compound, space group, case, method, remark, result
K₁₀N₃I, P-6m2, +1.2% uniaxial strain parallel to [0001], revPBE, -, mean atomic volume 40.0 Å^3/atom
lead calcium hafnium oxide (PbCaHf₂O₆), P4/mmm, -, DFT (PBEsol), doubtful, hole effective mass (harmonic mean over directions) 0.516 m_0
intermetallic TaIrAl₂, I-4m2, +1.2% uniaxial strain parallel to [110], MACE-MPA-0 (machine-learned potential), -, mean atomic volume 15.4 Å^3/atom
Ca₃BN₃, P4/mmm, -, RPBE, -, computed VBM–CBM gap 0.79 eV
half-Heusler TaFeSb, F-43m, -, GW (G₀W₀@LDA), -, computed minimum direct band gap 1.314 eV
Sn₃SeTe₂, P-3m1, -0.75% (0001) biaxial strain, r2SCAN meta-GGA, -, mean atomic volume 30.2 Å^3/atom
Nb2TaRe, P2/m, -, DFT (PBEsol), -, heat of formation -0.17 eV atom⁻¹
CuC₅As₃H₄S, P2₁, under an applied pressure of 4 GPa, rVV10, -, computed VBM–CBM gap 0.00 eV